Calculated properties

Q: What does r²SCAN, of the electrons alone, at long wavelengths give for Al2GeS (space group I-42d)?
A: The birefringence is 0.092 and the refractive index is 2.984.

Task: estimate the HSE06 result for BaAg₂GeS₄ (space group I-42m).
Answer: formation energy -0.91 eV per atom